[r2SCAN+rVV10] Y6CoBr10 (space group P-1): ratio of bulk modulus to shear modulus = 1.56, longitudinal sound velocity = 3.12 km s⁻¹, speed of sound (transverse waves) = 1.83 km s⁻¹, mean sound velocity v_m = 2.03 km s⁻¹, Debye temperature = 194 K, lower limit of lattice thermal conductivity = 0.39 W/m-K
[r2SCAN] TaCuZn2 (space group P4/mmm): formation energy per atom = -0.08 eV/atom
[r2SCAN+rVV10] C6H8KN5O2 (space group C2/c): B_0 = 16 GPa
[r2SCAN+rVV10 shifted to the HSE06 gap] Na5BiSe4 (space group Immm): refractive index at 589 nm for light polarized along a = 2.94, refractive index along the b axis at 589 nm = 3.15, refractive index n in the crystallographic c direction at λ = 589 nm = 2.80
[r2SCAN] Ac2ReO6 (space group P21/c): maximum sphere-projected spin moment = 0.40 μ_B, energy of the lowest competing magnetic order relative to the lowest altermagnetic order = -4.2 meV per magnetic atom
[r2SCAN] CdGe2O5 (space group P-1): CBM effective mass = 0.27 m0
[r2SCAN] Mg5Pd2Zn5 (space group Immm): C11 = 125 GPa, C12 = 28.0 GPa, C13 = 66.1 GPa, C22 = 131 GPa, C23 = 58.8 GPa, C33 = 117 GPa
[r2SCAN+U] K2NaUBr6 (space group P21/c): magnitude of e²qQ/h at the Na site = 0.278 MHz, highest Na NQR frequency = 0.141 MHz
[r2SCAN+rVV10] La2RuSe (space group P4mm): volume per atom = 27.6 Å³ per atom
[r2SCAN] Sr2AsN2 (space group C2/m): principal EFG component V_zz at the Sr site = 5.16 ×10²¹ V/m², asymmetry parameter of the electric field gradient at Sr = 0.67, magnitude of e²qQ/h at the Sr site = 38.0 MHz, highest Sr NQR frequency = 6.11 MHz, principal EFG component V_zz at the As site = 8.73 ×10²¹ V/m², asymmetry parameter of the electric field gradient at As = 0.11
[r2SCAN] BaMg3In9 (space group C2/m): reflectance at 450 nm = 81 %, reflectance at 550 nm = 79 %, reflectance at 633 nm = 77 %, reflectance at 650 nm = 77 %
[HSE06] HgCo(CO3)2 (space group R-3): computed direct band gap = 3.34 eV, computed band gap with SOC = 3.17 eV
[r2SCAN] YAuZn4 (space group P-6m2): average atomic basin volume of yttrium from Bader analysis = 16.5 Å3, average atomic basin volume of gold from Bader analysis = 23.0 Å3, average atomic basin volume of zinc from Bader analysis = 16.0 Å3
[r2SCAN] RhInSn3 (space group C2/m): average atomic basin volume of rhodium from Bader analysis = 20.7 Å3, average atomic basin volume of indium from Bader analysis = 22.3 Å3, average atomic basin volume of tin from Bader analysis = 25.1 Å3
[r2SCAN] InGa4Al (space group C2/m): C_abs/V of a small sphere in water (400–700 nm) = 3.8 μm²/μm³, C_abs/V of a small sphere in water (700–1350 nm) = 1.3 μm²/μm³
[r2SCAN] Y3CuZn2 (space group Cmmm): electronic DOS at the Fermi energy = 0.79 per eV per atom